DFT results

Crystal	Space group	Case	Functional	Distance from the Bi atom to its nearest neighbour, N (charge +2) [Å]	Displacement of the Bi atom from the lattice site (charge +2) [Å]	Distance from the Bi atom to its nearest neighbour, N (charge -1) [Å]	Displacement of the Bi atom from the lattice site (charge -1) [Å]	Distance from the Bi atom to its nearest neighbour, N (charge -2) [Å]	Displacement of the Bi atom from the lattice site (charge -2) [Å]
YAl₃N₄	Cm	Bi-for-Al substitution, ordered compound, not a random alloy, Wyckoff site 2a, 4 × N at d_avg = 1.96 Å	r2SCAN meta-GGA	2.15	0.06	2.32	0.29	2.36	0.49